DFT results

GGA-PBEsol predicts that β-AuCd (+2.4% biaxial strain in (001), no Poisson relaxation) has a min. optical phonon freq. at Γ (imag. as negative) of 103.5 1/cm.
r2SCAN meta-GGA gives t-tellurium (+1% isotropic strain within the (0001) plane) a min. optical phonon freq. at Γ (imag. as negative) of 80.27 1/cm.
GGA-PBEsol predicts that Ba₃HfTi₂O₉ [P4/mmm] (pressurized to 9 GPa) has a lattice parameter a of 3.994 angstrom, a c-axis lattice parameter of 11.89 angstrom, a volumetric mass density of 7.266 g/cc, a mean distance to the closest neighbouring atom of 2.131 angstrom, a distance from oxygen to the closest atom in its first coordination shell of 1.924 angstrom and a first-shell O bond distance (max.) of 2.079 angstrom.
In experiments on unstrained PbSe (Fm-3m), the electron mass is 0.07 m_e (300 K). r2SCAN meta-GGA gives B1 lead selenide (+1.6% biaxial strain in (001), no Poisson relaxation) an electron band mass of 0.16 m_0.